Ba$_2$Mg$_3$GaSn$_4$ (P$\bar{4}$m2) / r2SCAN / E$_{form}$: -0.51 eV per atom
YMg$_4$Pt$_{15}$ (P4/mmm) / r2SCAN / E$_{form}$: -0.70 eV per atom
Sc3Cu2Si4 (C2/m) / r2SCAN / E$_{form}$: -0.67 eV per atom
NiCo$_2$Ti$_3$(PO$_4$)$_6$ (R3) / r²SCAN+U / E$_{form}$: -2.53 eV per atom